Computed values

Formula & Symmetry & Functional & Result \\
\hline
Na-Ga compound Na2Ga3 & I4/mmm & PET-MAD-S 1.6 (machine-learned potential) & second-order elastic constant C44 8.16 GPa; highest zone-center phonon frequency of the computed cell 310.6 cm-1; Poisson's ratio (Hill) 0.336; polycrystalline longitudinal elastic wave velocity vl 3.627 km s⁻¹; vt (polycrystal) 1.803 km s⁻¹; Debye temperature from elastic constants 211.7 K \\
hafnium tantalum carbide (HfTa2C3) & P-3m1 & PET-MAD-S 1.6 (machine-learned potential) & second-order elastic constant C44 202.3 GPa \\